First-principles data

1. ordered Cs₀.₅Rb₀.₅ in P4/mmm, #123: LDA density of states within about 0.4 eV of the Fermi level 0.953 states/eV per atom
2. Pt₃TeSSe₄ in Cm, #8, Te_{Se}⁰ center (site 4 of 4), 27-atom cell: rev-vdW-DF2 density of states within about 0.4 eV of the Fermi level 0.287 states/eV per atom
3. ordered Ta₀.₃₇₅Nb₀.₆₂₅N in Pm, #6, Pb_{Nb} center (site 5 of 5), 10% Pb: r2SCAN density of states within about 0.4 eV of the Fermi level 0.195 states/eV per atom
4. HfGa2-type TiAl₂: PBE density of states within about 0.4 eV of the Fermi level 0.465 states/eV per atom
5. Mn₃Fe₃GaAs in P4̄m2, #115: PBEsol density of states within about 0.4 eV of the Fermi level 0.754 states/eV per atom, spin polarisation near the Fermi level -2.02 %, largest spin moment on one atom 2.165 μB
6. Pb₂NbTiO₆ in Pmm2, #25: r2SCAN density of states within about 0.4 eV of the Fermi level 0.252 states/eV per atom
7. TiMn₂ in P6₃/mmc, #194: TPSS density of states within about 0.4 eV of the Fermi level 1.282 states/eV per atom
8. WC-type TaC in P6̄m2, #187, Se_{C} center, 1 in 18: PBE density of states within about 0.4 eV of the Fermi level 0.619 states/eV per atom
9. Y₃Pd₄ in R3̄, #148: optB88-vdW density of states within about 0.4 eV of the Fermi level 0.524 states/eV per atom
10. ordered PtSSe₀.₅Te₀.₅ in P3m1, #156, Cl_{Se} center, 1 in 4: r²SCAN+rVV10 density of states within about 0.4 eV of the Fermi level 0.291 states/eV per atom
11. LiCu in P4/mmm, #123: PBE density of states within about 0.4 eV of the Fermi level 0.335 states/eV per atom
12. BaPd2As2 in P4/mmm: TPSS density of states within about 0.4 eV of the Fermi level 0.526 states/eV per atom
13. fcc La: LDA density of states within about 0.4 eV of the Fermi level 1.599 states/eV per atom
14. TaTi₃Si₄ in Pmmm, #47: r2SCAN density of states within about 0.4 eV of the Fermi level 0.527 states/eV per atom
15. Rb₄FeSbCl₁₂ in P4/mmm, #123, V_{Cl}⁰ center (site 2 of 4), 36-atom cell: PBEsol density of states within about 0.4 eV of the Fermi level 0.215 states/eV per atom, spin polarisation near the Fermi level 43.44 %, net spin moment of the cell 9.033 μB, largest spin moment on one atom 3.811 μB
16. TiGa₃ in Pm3̄m, #221, Ti_{Ga}⁰ center, 32-atom cell: rVV10 density of states within about 0.4 eV of the Fermi level 0.522 states/eV per atom